Computed values

ωB97M-V/SMD//B3LYP-D4 with 12 explicit outer waters run on [Sn(NH3)5]²⁺(aq), roughly square pyramidal, singlet finished: Σq_IAO(outer H2O) = 0.19 e
LDA run on rutile TiO2, (111) film strained 25% of the way to the lattice of RhO2, space group Cmmm, the ideal rutile cell's axes a ≤ b (remark: the same calculation in PBEsol on the r2SCAN+rVV10 structure missed its lab check) finished: high-frequency dielectric constant along a = 7.48, ε_∞ along b = 7.48, high-frequency relative permittivity parallel to the c axis = 8.85
transition-state theory on rev-vdW-DF2//r2SCAN+rVV10 run on amorphous Ta2O5 with 4.7 OH per 100 Å² of surface, reaction C5H7O2* + H* → Hacac at a full inhibitor layer of acetylacetone (enol) (bound by Hacac + OH* → C5H7O2* + H2O; 3.1 per nm²), 1.27 nm² of surface per supercell (remark: r2SCAN+rVV10 missed its lab check on layers' densities and losses; a higher saddle may lie on the way; one patch of a glass that a learned potential made; other bonds change too; the slab has a lower form) finished: Arrhenius activation energy for the forward reaction (250 °C) = 1.02 eV, log10 of the forward reaction rate constant in s⁻¹, T = 250 °C = 3.5
HSE06-D3//r2SCAN+rVV10 run on HexSH adsorbed on Si0.5Ge0.5(100)-(2×1), with one H on each dimer atom, coverage 0.82 per nm², intact (remark: not checked against measurements; one random arrangement of the alloy) finished: energy of adsorption, negative when adsorption is favorable = -0.66 eV
transition-state theory on rev-vdW-DF2//r2SCAN+rVV10 run on otherwise clean Si0.75Ge0.25(001)-2×1, reaction H* + H* → H2(g) (recombinative desorption) at the two atoms of one dimer (Si-H and Si-H), slab model with a 2.41 nm² lateral cell (remark: r2SCAN+rVV10 missed its lab check on barriers; one random arrangement of the alloy) finished: base-10 logarithm of the barrier-crossing rate constant in s⁻¹ at 400 °C = -3.2, base-10 logarithm of the barrier-crossing rate constant in s⁻¹ at 600 °C = 0.7, base-10 logarithm of the barrier-crossing rate constant in s⁻¹ at 800 °C = 3.1, base-10 logarithm of the barrier-crossing rate constant in s⁻¹ at 1000 °C = 4.7
r2SCAN+rVV10 run on HCl adsorbed on GaN(10-10), with one NH2 on each top Ga and one H on each top N, coverage 1.01 per nm², intact (remark: at best metastable, as a reacted form is lower in r2SCAN+rVV10) finished: minimum nonbonded Cl(ads)···H(surf) distance = 2.67 Å, largest change in Cl-H bond length on adsorption = 0.006 Å
r2SCAN run on c-Si, N–C complex (N(i)–C(Si)), charge -1, Cs symmetry, atom: the defect's N, with 2 Si as neighbours finished: Si–N–Si bond angle = 147 °
rev-vdW-DF2 on r2SCAN+rVV10 geometries run on borophosphosilicate glass with three B and two P to 14 Si (modelled as Si28B6P4O75), one Xe atom, at one cell's lowest site, centred 2.95 Å from the nearest atom of the undisturbed glass, closest contact Xe to O 3.18 Å (remark: not checked against measurements; the glass is a bond-switching model) finished: solution energy E_sol (gas-phase reference, negative = bound) = -0.07 eV
PBEsol on HSE06 geometries run on 4H-SiC, Ni interstitial defect, 4H polytype, charge +2, spin 1, about C3v symmetry, nucleus: Si with 4 C at 1.85 to 1.94 Å and 1 Ni at 2.56 Å, 2.56 Å from the atom with the most spin, mean of 3 alike (remark: the isotropic part lacks core polarization) finished: Si-29 contact hyperfine constant = -3.71 MHz, ²⁹Si anisotropic HFCC A_aniso (A∥ = A_iso + 2A_aniso) = -0.82 MHz
HSE06 on r2SCAN+rVV10 geometries run on freestanding ZrO2 membrane with (101) faces and 6 cation layers, derived from the polar oIII polymorph (Pca2_1), bulk polarization along c, pristine surfaces (remark: not checked against measurements; it may have no barrier to the lower form; only metastable) finished: ΔE_vac (P+ surface minus P− surface) = -1.59 eV
r2SCAN run on amorphous InGaZnO4 (cooled at 270 K/ps), O atom (bonded to 1 In and 2 Ga; 3.05 Å from the defect) at an O vacancy holding one H (charge -1; as H on metal; the missing O was bonded to 1 In, 1 Ga and 2 Zn; nearest metals Zn at 1.8 Å, In at 2.0 Å, Ga at 2.2 Å, Zn at 2.3 Å and In at 3.4 Å) (remark: not checked against measurements; a learned potential made the glass; it may ionize in a larger cell; metals trap two of the electrons, and in HSE06 such forms are almost never as stable as charge +1; includes a lasting rearrangement of the glass; without the cell's charged background, about 0.2 eV higher per unit of positive charge; with the core hole its sign may differ) finished: initial-state O 1s binding energy relative to the average for oxygen in the defect-free film = 0.46 eV, O 1s BE shift (initial state only, same atom, defective minus pristine) = -0.15 eV
HSE06 run on bixbyite In2O3 [Ia-3, cubic], Li substitutional on In, charge -1, spin 1/2, on the In site with 6 O at a mean 2.19 Å, about C1 symmetry, nucleus: In with 6 O at 2.09 to 2.28 Å, 2.28 Å from the atom with the most spin (remark: this charge is never the stable one; the isotropic part lacks core polarization) finished: smallest-magnitude principal value of the ¹¹⁵In hyperfine tensor = -53.7 MHz, indium-115 hyperfine tensor eigenvalue with the second-largest absolute value = -55.4 MHz, largest-magnitude principal component of the indium-115 hyperfine interaction = -60.5 MHz
optB88-vdW//rev-vdW-DF2 run on NH3* on Al-terminated Al3Ta(110) (remark: the same calculation in rev-vdW-DF2 missed its lab check) finished: E_ad (negative = bound) = -0.86 eV
PBE0-D3(BJ)//ωB97X-D3(BJ) run on gas-phase dissociation nBuSH → CH3CH2CH2CHSH + H, parent molecule: 1-butanethiol (remark: not checked against measurements) finished: ΔE_diss(0 K) = 3.79 eV
rev-vdW-DF2 run on Mo(OH)F4/Mo(110) adsorption system (remark: this method missed its lab check) finished: energy of formation from Mo(s), HF(g), H2O(g) and H2(g) = -4.85 eV
ωB97M-V//r2SCAN+rVV10 run on amorphous Al2O3 with 7.2 OH per 100 Å² of surface, reaction Ru(tmm)(CO)3 → Ru(tmm)(CO)2* + CO (Ru(tmm)(CO)3 = tricarbonyl(trimethylenemethane)ruthenium) at a full inhibitor layer of acetic acid (bound by AcOH + OH* → C2H3O2* + H2O; 5.4 per nm²), 1.11 nm² of surface per supercell (remark: not checked against measurements; a higher saddle may lie on the way; a surface atom is drawn up, over an unknown barrier; an unconfirmed saddle; one patch of a glass that a learned potential made; the reference layer relaxed to a lower form; the slab has a lower form) finished: transition-state energy relative to the separated reactants = 2.26 eV, E_a from the adsorbed state = 2.86 eV, inhibitor-induced shift in transition-state energy (inhibited minus uninhibited surface, each at its best site) = 1.56 eV